With r2SCAN, we obtain for tetragonal Ni8Cu6Sb5 (I-4) a volume of 14 Å3/atom.
Calculations on orthorhombic Lu2O2Te (Amm2) with r2SCAN yield a bulk modulus K of 93 GPa.
With r2SCAN, we obtain for tetragonal Pb2ZrO6 (P42/mnm) a bulk modulus K of 167 GPa.
With r2SCAN, we obtain for GdHfO2N (Pnma) a calculated bandgap of 2.6 eV.
Calculations on orthorhombic SrCaCuO2I2 (Cmcm) with r2SCAN+U+rVV10 yield a density ρ of 5.13 g/cc and an energy above the lowest-energy combination of other phases of 21 meV atom⁻¹.
Calculations on tetragonal ZrCo2Si2 (I4/mmm) with r2SCAN yield a net spin moment of 0.0 Bohr magnetons per atom.
Calculations on monoclinic NaNi2ScO6 (C2/m) with r2SCAN+U+rVV10 yield a net spin moment of 0.0 Bohr magnetons per atom.
Calculations on ErScNi (Pm) with r2SCAN yield a shear modulus G of 23 GPa and a Young's modulus E of 62 GPa.